SrMg2P2 (I4/mmm) / PBEsol / hole mass (harmonic mean over directions) 0.453 m_e / shear modulus (Hill average) 14.51 GPa / Young's modulus (Hill average) 39.62 GPa / elastic constant C11 119.9 GPa / elastic constant C12 14.11 GPa
In2AlGaSe6 (P1), +2.25% uniaxial strain along [001], other dimensions held / BEEF-vdW (remark: doubtful) / hole mass (harmonic mean over directions) 0.466 m_e
Rb2SCl4 (I4/mmm) / rSCAN (remark: doubtful) / hole mass (harmonic mean over directions) 8.153 m_e
K2Sn4SeS7 (P1) / PBEsol / hole mass (harmonic mean over directions) 2.209 m_e
C18H8N4S2 (C2/m) / rVV10 (remark: doubtful) / hole mass (harmonic mean over directions) 2.065 m_e
In2Se3S2 (Cm) / r2SCAN (remark: doubtful) / hole mass (harmonic mean over directions) 0.853 m_e
AsSe (P2_1/c), +2% uniaxial strain along [010], other dimensions held / r2SCAN+D3(BJ) / hole mass (harmonic mean over directions) 0.848 m_e
Cd2Pb3SnS6 (P3m1) / LDA / hole mass (harmonic mean over directions) 0.231 m_e
RbBrF2 (R-3m) / SOGGA / hole mass (harmonic mean over directions) 2.719 m_e / elastic constant C11 21.05 GPa / elastic constant C12 11.76 GPa / elastic constant C13 13.18 GPa / elastic constant C33 23.00 GPa
LaClAt2 (R3m), +3% biaxial strain in the (0001) plane / TASK / hole mass (harmonic mean over directions) 0.654 m_e
Ba2ZrHfO6 (P4/mmm) / SCAN (remark: doubtful) / hole mass (harmonic mean over directions) 1.266 m_e
NaGeBiTe3 (P3m1), +2% uniaxial strain along [0001], other dimensions held / rMGGAC / hole mass (harmonic mean over directions) 0.581 m_e
CdHg7S5Se3 (P3m1) / HLE16 / hole mass (harmonic mean over directions) 0.199 m_e
Cs2SrSnGeSe4 (Cm) / r2SCAN (remark: doubtful) / hole mass (harmonic mean over directions) 0.544 m_e
Sc2Ge2S7 (C2/m) / LAK / hole mass (harmonic mean over directions) 0.701 m_e
BaVAsO6 (P-31m) / MS0 / hole mass (harmonic mean over directions) 1.490 m_e / energy relative to the P312 order -17.91 meV/atom
GdI3, sheet / r2SCAN / hole mass (harmonic mean over directions) 0.512 m_e / largest spin moment on one atom 6.785 μB
C2H6N4Se2 (P2_1/c), +1.5% biaxial strain in the (001) plane, other dimensions held / rVV10 / hole mass (harmonic mean over directions) 1.293 m_e / energy relative to the unstrained cell 0.701 meV/atom / mean in-plane stress, positive in tension 0.587 GPa
CdHfSiO5 (C2/c) / r2SCAN (remark: doubtful) / hole mass (harmonic mean over directions) 3.156 m_e
MgGaScSe2STe (P1), on the lattice of MgGaAlSe2STe / r2SCAN / hole mass (harmonic mean over directions) 1.340 m_e
Ba4Zn2PNAs2 (Pm) / r2SCAN (remark: doubtful) / hole mass (harmonic mean over directions) 0.317 m_e
GaAlBP3 (Cm), on the lattice of GaAlBAs3 / MS0 / hole mass (harmonic mean over directions) 0.290 m_e
La2Bi4O9 (C2) / EV93 / hole mass (harmonic mean over directions) 2.162 m_e
C12H10Cl2ZnN2O4 (P-1), on the lattice of C12H10Cl2HgN2O4 / r2SCAN (remark: doubtful) / hole mass (harmonic mean over directions) 3.785 m_e